Computed values

formula  space group  system  method  remark  result
Mg2CuGaSe4  I-42m  Cl substituting for Se, 1 in 20  optPBE-vdW  doubtful: it includes the strain energy of another functional's geometry  substitution energy 0.02 eV
Sn2CuAg5  Fmm2  neutral vacancy on the silver sublattice (site 2 of 5), supercell size: 32 atoms, reference: pure elements  OFR2  doubtful: it includes the strain energy of another functional's geometry  defect formation energy 0.50 eV
barite-type TlO4Cl  -  (001) face, 7.5 Å thick film  r2SCAN  -  theoretical band gap 5.57 eV
PdSeI2  P-1  -  MACE-MPA-0+D3(BJ) (machine-learned potential)  -  bulk modulus 22 GPa